Calculated properties

| crystal | space group | system | expt. | theory | remark | result |
|---|---|---|---|---|---|---|
| ThRhAs | F-43m | - | - | revM06 | - | calculated VBM–CBM gap 2.37 eV |
| BaIr2Tl5 | Immm | at 4.5 GPa | - | DFT (PBEsol) | - | electronic density of states near the Fermi level (within about 0.2 eV) 0.432 states/eV per atom |
| CsRbMgCrH6 | P3m1 | spins alternating (10-11) planes | - | TASK | - | maximum site-projected spin moment 2.135 μB |
| hcp Ni | P63/mmc | -3% biaxial strain in the (10-10) plane | unstrained Ni (fcc, Fm-3m): saturation moment per atom 0.61 μB (298 K) | DFT (r2SCAN) | - | magnetization M 0.72 μB per atom |
| Co3RuNi4Si4 | P-1 | +2% (100) biaxial strain, out-of-plane dimension fixed | - | DFT (r2SCAN) | - | electronic density of states near the Fermi level (within about 0.4 eV) 0.806 states/eV per atom; strain-induced change in total energy 13.84 meV/atom; mean biaxial stress (tension positive) 9.617 GPa |
| lanthanum monogermanide (LaGe) | Cmcm | - | - | DFT (r2SCAN) | - | atomic volume 27.1 A^3/atom |
| C14H24Ge2 | C2/m | - | - | HSE06+D3 | - | atomic volume 10.0 A^3/atom |
| Mn2FeCoN4 | I-4 | - | - | SevenNet-0 (machine-learned potential) | without LO-TO splitting | highest Γ-point phonon frequency 448 cm^-1 |